Simulation summary

Compound & Space group & System & Functional & Remark & Result & experiment \\
\hline
ordered AlTe$_{0.5}$Se$_{0.5}$ & R3m & freestanding sheet, 4-layer & LDA+SOC & doubtful & ionisation energy 5.3 eV & - \\
MnFe & Pm-3m & neutral iron-on-manganese antisite defect, 32-atom simulation cell, Fe-rich chemical potentials & PET-OMat-S (machine-learned potential) & - & formation energy 0.1 eV & - \\
ordered ZnTe$_{0.5}$Se$_{0.5}$ & P-4m2 & - & HSE06@PBE & - & calculated widest gap in the density of states around E$_{F}$ 1.684 eV; calculated energy gap between occupied and unoccupied states 1.684 eV & ZnTe0.5Se0.5 (alloy, F-43m): band gap 2.3 eV \\
LiMg$_{2}$Sn(010) & Cm & thickness t = 6.7 Å & PBE & - & N(E) within ~0.2 eV of E$_{F}$ 0.321 states/eV per atom & - \\